Simulation summary

ordered Ti0.5Zr0.5O2 (I-4m2) | PBE | mean atomic volume: 13 Å³/atom
Cs2RbI3 (I4/mmm) | PBEsol | length of lattice vector a: 5.335 Å | cell length c: 22.57 Å | crystallographic density D_x: 3.783 g/cm³ | mean nearest-neighbor separation: 3.720 Å | minimum atomic pair distance r_min: 3.677 Å
ordered In0.5Ga0.5P0.5As0.5 (C222), neutral vacant In site (VIn), 32-atom supercell, -2.4% in-plane biaxial strain, (110)-oriented in the ordered crystal's frame, pure-element reservoirs | PET-OMat-S (machine-learned potential) | E_form: 2.9 eV
W3Te2S4, ultrathin sheet | PBEsol | electron affinity (EA): 3.6 eV
indium (In) (R-3m) | vdW-DF-cx | DOS near E_F (about ±0.4 eV): 0.452 states/eV per atom
AuNiSn (I4/mmm), (001)-oriented surface, 6.3 Å thin film | PBEsol | surface energy per unit area: 0.8 J m⁻²
ordered Sn0.25Ge0.125Si0.625 (Pm) | PBE | average nearest-neighbor distance around Sn (CN = 4): 2.614 Å | average nearest-neighbor distance around Ge (CN = 4): 2.502 Å
rock-salt TiN (Fm-3m), (001) surface, 6.3 Å film | r2SCAN | electron work function: 2.8 eV [measured: TiN (Fm-3m): work function 4.7 eV]
ordered Sc0.4In0.4Al0.2N (C2/m) | PBEsol | electron effective mass: 0.51 m_e
ordered Ge0.5Si0.5O2 (Cmmm) | HSE06@PBE | calculated band gap: 5.1 eV
SnSi7 (P-43m) | GFN1-xTB (tight binding) | mean atomic volume: 23 Å³/atom
WSSe (R3m), ultrathin sheet, 1-layer | r2SCAN (remark: doubtful) | electron affinity (EA): 3.3 eV
ordered W0.5Mo0.5N (I4mm), (110)-oriented surface, 4.0 Å thin film | PBE | DOS near E_F (about ±0.2 eV): 0.440 states/eV per atom
LiMoC2 (R-3m), W substituting for Mo (WMo), 1-in-7 replacement | SevenNet-0 (machine-learned potential) | energy of substitution: 0.2 eV
WC-type niobium nitride, (11-20)-oriented surface, 8.9 Å thin film | PBE | mean nearest-neighbor separation: 2.155 Å | separation of the film's two opposite outermost atomic planes: 7.202 Å | minimum atomic pair distance r_min: 2.055 Å
tantalum phosphide (TaP) (I41md), (110)-oriented surface, 8.2 Å thin film | PET-MAD-S 1.6+D3(BJ) (machine-learned potential) | surface energy per unit area: 2.7 J m⁻²
potassium chloride (KCl), (110)-oriented slab, ca. 8 Å thick, outermost potassium exchanged for sodium | PBEsol | electron affinity (EA): 2.6 eV
zirconium silicon telluride (ZrSiTe) (P4/nmm), (100)-oriented surface, 3.7 Å thin film | PBE (remark: doubtful: it includes the strain energy of another functional's geometry) | surface energy per unit area: 0.9 J m⁻²
ordered In0.5Ga0.5As0.5Sb0.5 (P3m1) | LDA | DOS near E_F (about ±0.2 eV): 0.127 states/eV per atom
CoPd (Pmmn), (100) surface, 9.2 Å film | MEAM (force field) | surface energy per unit area: 2.0 J m⁻²
SrCa2F6 (I4/mmm), (100)-oriented surface, 7.8 Å thin film | LDA | calculated band gap: 5.8 eV
L10 NiFe (P4/mmm), (110) surface, 7.1 Å film | PBE | surface energy per unit area: 2.4 J m⁻²
NbWS4 (P-6m2), vanadium substituting for Nb, 1-in-4 replacement | HSE06 | largest atomic spin magnetic moment: 1.345 μ_B
TiTaAl2 (Pmmm) | PBEsol (remark: without LO-TO splitting) | highest-frequency Γ mode without LO–TO splitting: 320 cm⁻¹